DFT results

When monoclinic germanium monosulfide (P21/m) is calculated with r2SCAN+rVV10, the D_calc is 4.17 g/cm³ and the energy of cohesion is 3.83 eV/atom. As measured, GeS (Pnma) has a cohesive energy of 715 kJ/mol, or 3.71 eV per atom (heats of formation). As measured, GeS (amorphous) has a density of 3.31 g/cm³ (red-brown form, specific gravity).

We ran r2SCAN on cubic Sc3Te4 (I-43m) and found that its D_calc is 5.30 g/cm³, its decomposition energy (negative if stable) is 48 meV/atom, its energy of cohesion is 4.43 eV/atom and its density of states at the Fermi level is 0.50 per eV per atom.

We ran r2SCAN+rVV10 on tetragonal Ba2ScGeO3 (P4/nmm) and found that its D_calc is 5.32 g/cm³, its energy of cohesion is 5.73 eV/atom and its density of states at the Fermi level is 0.194 per eV per atom.

We ran r2SCAN on orthorhombic dysprosium orthogallate (Fddd) and found that its D_calc is 7.61 g/cm³ and its decomposition energy (negative if stable) is 32 meV/atom.

We ran r2SCAN on Zr5In2C3H2 (P3m1) and found that its D_calc is 6.66 g/cm³, its decomposition energy (negative if stable) is 13 meV/atom, its energy of cohesion is 5.89 eV/atom and its density of states at the Fermi level is 0.25 per eV per atom.

When tetragonal Gd2Al2Si3O12 (I41/acd) is calculated with r2SCAN, the D_calc is 5.16 g/cm³ and the energy of cohesion is 6.61 eV/atom.

When NaY7C4 (P-6m2) (no spin) is calculated with r2SCAN, the D_calc is 4.08 g/cm³, the energy of cohesion is 5.36 eV/atom and the density of states at the Fermi level is 0.392 per eV per atom.

When AcCo2Si2 (P21/c) is calculated with r2SCAN, the D_calc is 7.64 g/cm³, the decomposition energy (negative if stable) is -65 meV/atom, the energy of cohesion is 5.04 eV/atom and the density of states at the Fermi level is 0.34 per eV per atom.